Calculated properties

According to r²SCAN, TiAl₂ intermetallic in P6/mmm, no. 191 has a DOS within ~0.2 eV of EF of 0.884 states/eV per atom and a mean Fermi velocity ⟨vF⟩ of 2.878 10⁵ m/s.
According to PBEsol, ordered In₀.₂Ga₀.₈P in I4̄m2, no. 119 has a mean atomic volume of 21.1 A^3/atom.
At the HSEsol+SOC level, the barium iridium nickel arsenide BaIrNiAs₂ in I4̄m2, no. 119 shows a mean atomic volume of 20.0 A^3/atom.
According to TASK, AgInSe₂O₈ in C2/m, no. 12 has a computed electronic band gap of 2.10 eV.
According to HSE06, KLa2NbO6 in C2/m (-2% biaxial strain in the (001) plane) has a cell parameter a of 12.49 Å, a b of 5.664 Å, a lattice constant c of 9.045 Å, a density of 5.455 g/cc, a nearest-neighbor distance averaged over all atoms of 2.112 Å and a shortest K–neighbor distance in the first coordination shell of 2.580 Å.
At the PBEsol level, ordered MgSn₀.₅Ge₀.₅P₂ in I4̄, no. 82 shows a Debye temperature from elastic constants of 342.7 K.
At the rigid-ion Morse (force field) level, CaNi2Sn2O7 in I4/mmm (remark: not the ground state) shows a single-crystal elastic constant C44 of 72.41 GPa, an isotropic Poisson ratio (VRH) of 0.285, a longitudinal sound velocity vl (polycrystalline) of 6.681 km s⁻¹, an aggregate shear-wave velocity VS of 3.662 km s⁻¹ and a Debye temperature from elastic constants of 533.7 K.
According to HSE06, InSc₂Hf intermetallic in P4/mmm, no. 123 has a mean atomic volume of 23.0 A^3/atom.
According to PBEsol, ottemannite (Sn₂S₃) (+1.5% uniaxial strain along [010]) (remark: without LO-TO splitting) has a maximum zone-center phonon frequency (no LO-TO splitting) of 309 cm-1.
According to HSE12, BeCu₂GeS₄ in I4̄2m, no. 121 (on the lattice of BeCu2SiS4) has a computed electronic band gap of 2.22 eV.
At the MACE-MPA-0 (machine-learned potential) level, Mg₃Zn₃S₂Se₄ in Cm, no. 8 (+1% uniaxial strain along [010]) shows a lowest ω_opt(Γ) (< 0 if imaginary) of 51.63 cm-1.
According to r²SCAN-L, Ru₅Pt₃ intermetallic in P6̄m2, no. 187 has a DOS within ~0.2 eV of EF of 1.162 states/eV per atom.
According to TPSS, Ca₂PtPd intermetallic in Fm3̄m, no. 225 (remark: doubtful) has a mean Fermi velocity ⟨vF⟩ of 5.470 10⁵ m/s.
At the r²SCAN level, ordered YP₀.₂₅Sb₀.₇₅ in Cmmm, no. 65 shows a Debye temperature from elastic constants of 305.3 K.
According to HSE12s+SOC, Ba₂TlSbO₆ in I4/m, no. 87 (at 12 GPa) has a computed minimum vertical band gap of 2.466 eV.
According to SCAN+rVV10, Si5Ge3Sn2 in R3m has a mean atomic volume of 23.3 A^3/atom.